Formula  Space group  System  Method  Result
Ru3Rh  P-6m2  -  MACE-MPA-0 (machine-learned potential)  bulk modulus 340 GPa
(010) ordered Mg0.4Cd0.6Se0.4Te0.6 surface  Imm2  8.9-Å-thick slab  PBEsol  surface formation energy 0.32 J m-2